Simulation summary

At the DFT (r2SCAN) level, Ti6IrPd [I4/mmm] shows a volume of 16.0 Å³ per atom.

According to DFT (r2SCAN), LaNiZn [C2/m] has a volume of 20.4 Å³ per atom.

According to DFT (r2SCAN), PuTaN3 [Pnma] has a volume of 12.4 Å³ per atom.

According to r²SCAN+rVV10, PbHg3Br8 [C2/m] has a volume of 31.9 Å³ per atom.

According to DFT (r2SCAN), Ti2TaRh3 [P2/m] has a volume of 15.0 Å³ per atom.

At the r²SCAN+rVV10 level, Cs2Zn2CrTe4 [C2/m] shows a volume of 33.2 Å³ per atom.

According to r²SCAN+rVV10, MgIn2Bi2 [Cm] has a volume of 30.3 Å³ per atom.

According to DFT (r2SCAN), LiPu2Nb3N6 [C2/m] has a volume of 12.0 Å³ per atom.

According to DFT (r2SCAN), Ti3Cu4In2 [P-3m1] has a volume of 15.3 Å³ per atom.

According to DFT (r2SCAN), ZrRh2 [Pnma] has a volume of 16.1 Å³ per atom.

According to DFT (r2SCAN), CaCu9Zn2 [I41/amd] has a volume of 13.6 Å³ per atom.

According to DFT (r2SCAN), Ca2Au4Zn3 [Cmce] has a volume of 19.3 Å³ per atom.